{"compound": "ferroelectric o-phase (Pca21) Hf0.5Zr0.5O2 (001) layer between two grounded Mo (110) contacts", "system": "8 cation planes thick, ordered alloy, bcc Mo strained to fit the film, abrupt single-domain model, polarization counted from cubic fluorite, with Mo in place of all the outermost cations and 1 O added for each outermost cation at its top interface, at the top electrode", "method": "TASK on r²SCAN+rVV10 geometries", "remark": "the same calculation in r2SCAN+rVV10 missed its lab check; sensitive to spin; includes any change in the interface's bonding", "change in electron barrier height on polarisation reversal (pointing away from the electrode minus towards it) [eV]": 0.38}
{"compound": "interfacial Ni replacing Al in the CSL-matched interface of Al3Sc(111) with a two-layer graphene stack", "system": "one solute atom per 0.87 nm², matched at 3:16 surface cells, rotated by 30°, graphene strained by 1.8% and 1.8%", "method": "r²SCAN+rVV10", "remark": "not checked against measurements; an idealized interface, with no sites tried inside the graphene", "min E_seg vs. substitutional solute in bulk Al3Sc (E_seg < 0: segregation favored) [eV]": 0.53}